Q: What does r2SCAN+rVV10 give for InTl₃F₄ [I4mm, no. 107]?
A: The calculated band gap is 2.14 eV.